formula, space group, system, method, remark, result
Ga(CH3)2(NH2) + NH3 → Ga(CH3)(NH2)2 + CH4 (gas-phase protonolysis), -, -, ωB97X-D3(BJ), -, "reaction entropy ΔSr (298 K, 1 bar) -1.3 J/(mol K); zero-point energy correction to the reaction enthalpy -1.5 kJ mol⁻¹"
amorphous Nb2O5 network, -, "reaction Nb-O + NH3 → Nb-NH2 + H-O of one molecule with one Nb-O bond, for the bond with the lowest-energy transition state found", PBE0-D3(BJ) on r2SCAN+rVV10 geometries, "barely checked against measurements; a learned potential made the glass; probably about 0.2 eV too low, to judge by coupled cluster on molecules; the search is unsure in glasses with a metal", reaction barrier measured from the molecule's most stable state beside the bond 1.26 eV
SiH3N(CH3)2 adsorbate on Ni/Si-terminated NiSi(111) with a preadsorbed iPr-dad density of 0.6 nm⁻², -, "1.54 nm² cell, iPr-dad: 1,4-diisopropyl-1,4-diazabutadiene", optB88-vdW//rev-vdW-DF2, the same calculation in rev-vdW-DF2 missed its lab check on clean surfaces; an adsorbed state may be short-lived, adsorption energy E_ads (negative = bound) -1.21 eV
N diffusion toward the bulk at the tetragonal WSi2(112) surface with Si termination, -, "1.2 N/nm², most stable site at depth ≤ 2.15 Å → most stable site at 2.15–4.3 Å depth", rev-vdW-DF2, "not checked against measurements; not the effective barrier, as the route passes a lower minimum that would trap the atom", "energy of the saddle point relative to the starting site, without zero-point energy 1.24 eV"
bare rutile GeO2(110), -, "ordered monolayer of the amine C4H11N (R-NH2 → RNH2*, R = butyl), areal density 3.74 nm⁻², 2-molecule supercell", rev-vdW-DF2, sensitive to the slab's thickness, total number of gauche linkages in the tails 0 per cell; mean number of adsorbate–substrate bonds 1 per molecule; average N(molecule)–Ge(surface) bond distance 2.12 Å
CHCCCHCO* → CHCCCH* + CO* on Ir(100), -, -, optB88-vdW//rev-vdW-DF2, not checked against measurements, reaction energy for separately adsorbed reactants and products -1.22 eV
gas-phase abstraction Ru(C2H5)Cp(CO)2 + F → Ru(CH3CH)Cp(CO)2 + HF, -, -, ωB97M-V//ωB97X-D3(BJ), this method missed its lab check on transition metals' reaction enthalpies, heat of reaction ΔH at 298 K -156.6 kJ mol⁻¹; reaction free energy ΔG at 100 °C and 1 bar -167.3 kJ mol⁻¹; reaction free energy ΔG at 200 °C and 1 bar -170.1 kJ mol⁻¹; reaction free energy ΔG at 300 °C and 1 bar -172.9 kJ mol⁻¹; reaction free energy ΔG at 400 °C and 1 bar -175.8 kJ mol⁻¹
amorphous In-Ga-O with In:Ga = 1:5, -, "O atom (neighbours Ga at 1.88 Å (which has 4 O), Ga at 2.08 Å (6 O), In at 2.25 Å (6 O), In at 2.40 Å (6 O)), defect-free, melt-quenched sample 2, broadened by 1 eV, energy scale aligned to the experimental peak of ZnO", r2SCAN with half a core hole, such values missed their lab check; a learned potential made the glass, "E_onset (O K-edge, σ = 0.25 Mb) 532.22 eV; O K-edge XAS intensity-weighted average energy (IWAE, 528–548 eV) 538.66 eV; O K-edge NEXAFS peak position (1st of 3) 534.3 eV; position of the 2nd of 3 oxygen K-edge absorption peaks 538.0 eV; O K-edge absorption peak energy (3rd of 3 peaks) 540.9 eV"
Ru2Al3, I4/mmm, "randomly placed interstitial N atoms, 6.0 per 100 lattice sites", LDA on PBEsol geometries, -, Fermi-level DOS per atom 0.16 states/(eV atom)
gaseous AlCpCl, -, name: chloro(cyclopentadienyl)aluminium, binary-encounter-Bethe (BEB) theory on G0W0 levels//ωB97X-D3(BJ), not checked against measurements, total ionization cross section at an incident electron energy of 50 eV 18.0 Å²; total ionization cross section at an incident electron energy of 70 eV 18.5 Å²; total ionization cross section at an incident electron energy of 100 eV 17.6 Å²; total ionization cross section at an incident electron energy of 200 eV 13.5 Å²; total ionization cross section at an incident electron energy of 500 eV 7.71 Å²; total ionization cross section at an incident electron energy of 1000 eV 4.62 Å²
INT3 for the aqueous F⁻ cleavage of the Ge-O bond in the Ge(OGeH3)2(OH)-OGeH3 cluster model of GeO2, -, "3 further explicit waters, etchant at 1 mol/L, associative path; at this point: adduct", ωB97M-V/SMD//B3LYP-D4, -, WBI of the Ge–O bond to the leaving group 0.24; partial charge on the central Ge from IAO population analysis 1.69 e; IAO charge on the leaving O -0.80 e; new-bond Ge–F Wiberg index 0.49
bare Al(111), -, "ordered monolayer of the thiol C11H24OS (R-SH → RS* + ½ H2, R = 11-hydroxyundecyl), 4.15 molecules per nm², 2 per cell", r2SCAN+rVV10 on rev-vdW-DF2 geometries, not checked against measurements, Φ_bare 4.15 eV
HZO, Pc, "nearest-neighbor V(O)–La(Hf) pair, polar orthorhombic phase, Hf and Zr in alternate (001) planes, charge -2, spin 1/2, on the O site with 2 Hf and 1 Zr at a mean 2.11 Å, about C1 symmetry, nucleus: Hf with 6 O at 2.06 to 2.27 Å, 3.36 Å from the atom with the most spin", r2SCAN on HSE06 geometries, hardly checked against measurements for such a metal; the isotropic part lacks core polarization, isotropic component of the ¹⁷⁷Hf hyperfine tensor -32.3 MHz; ¹⁷⁷Hf dipolar HFC A_dip (A∥ = A_iso + 2A_dip) 2.05 MHz
amorphous Ga-Zn oxide (Ga:Zn = 2:1), -, hydroxyl's O at an O vacancy holding two H (charge +2), r2SCAN ΔSCF, "a learned potential made the glass; without the cell's charged background, about 0.2 eV higher per unit of positive charge; some sites include a lasting rearrangement of the glass", "average O 1s binding energy shift of 8 sites with respect to the O average in the defect-free film 1.78 eV; lowest O 1s core-level shift among 8 sites, relative to the mean O 1s binding energy of the defect-free film 0.66 eV; ΔBE(O 1s) relative to the O mean in the defect-free film (max of 8 sites) 2.17 eV"
substitutional Al on the Ru site of the Σ9(221)[1-10] symmetric tilt grain boundary in CsCl-type RuAl, -, with 1.25 solute atoms per square nanometre, PBEsol, not checked against measurements, E_seg at the most stable site vs. the same site type in bulk RuAl (negative if bound) -0.78 eV
amorphous form of Ga2O3, -, "Ga atom (bonded to 4 O; to 5 O without the defect; 2.78 Å from the defect) at interstitial H (charge -1; as a hydroxyl; nearest metals Ga at 2.4 Å, Ga at 2.6 Å, Ga at 2.6 Å, Ga at 2.7 Å and Ga at 2.8 Å)", r2SCAN, "not checked against measurements; a learned potential made the glass; metals trap two of the electrons; includes a lasting rearrangement of the glass; without the cell's charged background, about 0.2 eV higher per unit of positive charge; with the core hole its sign may differ", "initial-state contribution to the Ga 1s binding energy shift from the average over Ga atoms in the defect-free film 0.30 eV; Ga 1s BE shift (initial state only, same atom, defective minus pristine) 0.23 eV"
Os, P63/mmc, "F migration by the interstitial mechanism, at the highest saddle for diffusion along [001], F next to 6 Os", r2SCAN, "rough, from a coarse k-mesh", relaxation volume 12.6 Å³
"aqueous conversion of [Hf(C2H3O2)2(H2O)4]²⁺ (dodecahedral, singlet, ligand bound by 4 carboxyl O) to [Hf(C2H3O2)2(H2O)6]²⁺ (dodecahedral, singlet, ligand bound by 2 carboxyl O)", -, "balanced by liquid water; ligand, in any protonation state: acetate", LC-ωPBE-D3(BJ)/SMD//B3LYP-D4 with no outer waters, not checked against measurements, change in standard Gibbs free energy at 25 °C 34.0 kJ mol⁻¹
"surface-chlorinated monoclinic HfO2(-111), Cl coverage 2.3 terminal + 6.9 bridging per nm²", -, "recoil ejection of HfCl from the surface, Hf at z_top − 2.88 Å (z_top = highest atom), HfCl kicked as one unit along the outward normal with its shared ligands, bonded to the surface via 6 Hf-O, 1 Hf-Cl and 1 Cl-Hf, A = 1.31 nm², T = 0 K, 15.58 eV recoil, single trajectory, fragment = kicked atoms + ligands that went with them − any that came off", r2SCAN molecular dynamics, "may be off, as the trajectory didn't conserve energy well", magnetic moment within the departing fragment's atomic spheres at 15.01 fs 0.00 μ_B; magnetic moment within the departing fragment's atomic spheres at 30.64 fs 0.00 μ_B; magnetic moment within the departing fragment's atomic spheres at 47.69 fs 0.00 μ_B; magnetic moment within the departing fragment's atomic spheres at 65.69 fs 0.00 μ_B; magnetic moment within the departing fragment's atomic spheres at 86.69 fs 0.00 μ_B; magnetic moment within the departing fragment's atomic spheres at 107.69 fs 0.00 μ_B
SiFN(CH3)2* → N(CH3)2* + SiF* on Si-terminated Mo5Si3(110), -, -, r2SCAN+rVV10//rev-vdW-DF2, the same calculation in rev-vdW-DF2 missed its lab check, "intrinsic activation energy of the surface step, from the adsorbed reactant 1.10 eV"
a shorted capacitor of polar (Pca21) Hf0.5Zr0.5O2 (001) between Mo(110) electrodes, -, "8 cation planes thick, ordered alloy, at -2% biaxial strain, bcc Mo strained to fit the film, abrupt single-domain model, polarization counted from cubic fluorite", LDA on r2SCAN+rVV10 geometries, the same calculation in r2SCAN+rVV10 missed its lab check; includes any change in the interface's bonding, switching-induced shift of the electron injection barrier (P away from minus toward the electrode) -0.24 eV
the reaction Cu(iPr-amd)* → Cu(CH3CH(CH2)NC(CH3)NCH(CH3)CH3)* + H* on Al-terminated θ-CuAl2(001) precovered with 16.4 H per nm², -, "1.83 nm² cell, iPr-amd: N,N'-diisopropylacetamidinate", harmonic transition-state theory on optB88-vdW//rev-vdW-DF2, "the same calculation in rev-vdW-DF2 missed its lab check on clean surfaces' barriers; the surface itself rearranges; the layer rearranges into a higher form than its reference, and a lower one may exist; may include a further rebuilding of the surface; any barrier to entering the layer is left out; may be too fast, as any rise to the separated fragments isn't counted", "log10(reaction probability per collision from the gas) at 300 °C, site blocking by the layer ignored 0.0"
amorphous In-Ga-O with In:Ga = 2:1, -, "Ga atom (bonded to 4 O at 1.79 to 2.01 Å), quenched, defect-free, sample ID 3", HSE06 on r2SCAN geometries, such values missed their lab check; a learned potential made the glass, gallium-71 quadrupolar coupling C_Q 29.6 MHz
α-quartz silica, P3221, "nearest-neighbor P(Si)–Mg(Si) pair, total magnetic moment 0 μB for q = +1 and 1 μB for q = 0, metastable configuration at q = 0", HSE06 + one-dimensional multiphonon theory, "it has rearranged away from the named sites; a lower electronic state was found; one vibration describes it poorly; such values missed their lab check badly, and real capture can be far faster", "direct MPE hole capture cross section at room temperature (initial charge 0) 1.6e-24 cm²; direct MPE hole capture cross section at 450 K (initial charge 0) 3.6e-21 cm²; hole capture coefficient Cp at room temperature by direct multiphonon capture, initial charge state 0 9.4e-18 cm³/s"
rocksalt magnesium oxide, -, "nearest-neighbor Ti(Mg)–B(Mg) pair, charge 0, spin 3/2, about C1 symmetry, nucleus: O with 1 B at 1.54 Å and 5 Mg at 2.08 to 2.33 Å, 4.44 Å from the atom with the most spin", PBEsol on HSE06 geometries, a state with opposed spins is lower; the ground state is unsure, ¹⁷O isotropic hyperfine coupling constant -24.7 MHz; ¹⁷O anisotropic hfi parameter (A∥ − a)/2 -1.58 MHz; CQ(¹⁷O) -4.16 MHz; Voronoi atomic spin population ρ 0.041 electrons
sinoite (disilicon dinitride oxide), -, "Sc(Si) center, 0 charge state, S = 1/2, symmetry close to C1", r2SCAN on HSE06 geometries, -, N↑ − N↓ summed over all N atoms 0.93 electrons; N↑ − N↓ summed over all O atoms 0.09 electrons; N↑ − N↓ summed over all Sc atoms -0.01 electrons; N↑ − N↓ summed over all Si atoms -0.01 electrons
wurtzite gallium nitride, -, "nearest-neighbor Si(Ga)–Mn(Ga) pair, charge 0, spin 5/2, about Cs symmetry, nucleus: Ga with 4 N at 1.90 to 2.03 Å, 3.17 Å from the atom with the most spin, mean of 2 alike", DD-PBE0 on HSE06 geometries, the isotropic part lacks core polarization, isotropic hyperfine parameter a(⁶⁹Ga) 9.80 MHz; dipolar hyperfine coupling T(⁶⁹Ga) (A∥ = A_iso + 2T) 0.62 MHz
P6_3mc ZnO with a substitutional Pb_Zn concentration of 5.9×10²⁰ cm⁻³ (1.39% of Zn sites), -, "periodically repeated neutral dopants, lattice constants fixed at the undoped r2SCAN values, no SOC", TASK on r2SCAN geometries, not checked against measurements, "ΔE of the lowest split CBM level (doped minus undoped) -1.581 eV; spectral weight of the lowest sublevel of the split CBM 16 %; shift of the second-lowest split CBM level upon doping 0.209 eV; spectral weight (split conduction band edge, 2nd-lowest level) 83 %"
2H-MoSe2, P63/mmc, "Sr on Mo's site, with the pure elements as reservoirs", r2SCAN+rVV10 with HSE06 band edges, not converged with the cell's size; not checked against measurements, formation energy ΔEf with the Fermi level at the center of the bandgap 2.58 eV; preferred defect charge q with the electron chemical potential at mid-gap -1 e
the aqueous cleavage of the Si-N bond of SiF3-N(SiH3)2 (a cluster model of silicon nitride) by water, -, "no further explicit waters, etchant at 1 mol/L, associative path", PBE0-D3(BJ)/SMD//B3LYP-D4, this method missed its lab check; ωB97M-V's Si-N barriers are far below those from measured etch rates, "effective activation Gibbs energy at 25 °C (maximum rise above the lowest preceding minimum, reactants included) 109.0 kJ mol⁻¹; log10(k_Eyring/s⁻¹) per bond at 25 °C in pure water -6.3"
hexagonal hafnium, P63/mmc, (0001) intrinsic stacking fault of type I2 with an F interstitial, r2SCAN, -, "d_min(F–X) at the minimum-energy site in the fault, X = any neighbouring atom 2.296 Å; distance between F and its closest neighboring atom, far from the fault 2.335 Å; ΔV_rel at a site remote from the fault plane 6.0 Å³"
"BeO:Mg (4.17 cat%), layered hexagonal structure with the layers fixed flat", -, "stress-free, Be46Mg2O48 SQS supercell, one configuration", LDA, not checked against measurements, ΔE relative to wurtzite 321.4 meV per formula unit